Simulation summary

Ru(CH3C(O)CHC(CH2)O)(acac)(CO)2 adsorbed on Ru(10-11), acac: acetylacetonate by rev-vdW-DF2 → nearest-neighbour distance from adsorbate Ru to surface Ru 2.66 Å, shortest C–Ru bond length between adsorbate and surface 1.98 Å, shortest O–Ru bond length between adsorbate and surface 2.06 Å, d_max(C-C) within the adsorbate 1.51 Å, longest C-O bond length in the adsorbate 1.36 Å, longest Ru-O bond length in the adsorbate 2.27 Å